Calculated properties

Compound  Symmetry  Case  Theory  Computed width of the largest electronic gap close to E_F [eV]  Computed energy separation between the highest filled and lowest empty states [eV]
tetragonal AlBGa₂N₄  P4̄2m  In incorporated on the B sublattice, 1 in 4  DFT-HSE06  3.738  3.738